Calculated properties

Cu2 Ir1 Mn3 Si6 (#12) by LDA (remark: doubtful: it includes the strain energy of another functional's geometry) -> formation energy from the elements -0.22 eV atom⁻¹
TaRuPd4 (F-43m) by LDA (remark: doubtful: it includes the strain energy of another functional's geometry) -> formation energy from the elements 0.19 eV atom⁻¹
F6 In1 Tl1 (#147) by PBEsol -> formation energy from the elements -2.14 eV atom⁻¹
Ba1 Cl1 Pb1 (#166) by HSE06+D3(BJ) -> formation energy from the elements -1.70 eV atom⁻¹
As2 Ca2 Ge1 (#36) by PBEsol+D3(BJ) (remark: doubtful: it includes the strain energy of another functional's geometry) -> formation energy from the elements -0.90 eV atom⁻¹
As2 Co1 Rh1 (#164) by PET-OMat-S (machine-learned potential) -> formation energy from the elements -0.32 eV atom⁻¹
Ag3 As1 S3 Te1 (#160) by r2SCAN -> formation energy from the elements 0.03 eV atom⁻¹
Ag1 Au2 Ca3 Tl3 (#189) by PBEsol -> formation energy from the elements -0.51 eV atom⁻¹
As1 Pd1 Sr1 (#187) by r2SCAN -> formation energy from the elements -1.09 eV atom⁻¹
Cr1 Ir2 Rh1 (#123) by revTPSS (remark: doubtful: it includes the strain energy of another functional's geometry) -> formation energy from the elements -0.18 eV atom⁻¹
Ru7RhNi2 (P3m1) by LDA (remark: doubtful: it includes the strain energy of another functional's geometry) -> formation energy from the elements 0.08 eV atom⁻¹
Co2 Mg1 Ta1 (#225) by HSE06 (remark: doubtful: it includes the strain energy of another functional's geometry) -> formation energy from the elements -0.10 eV atom⁻¹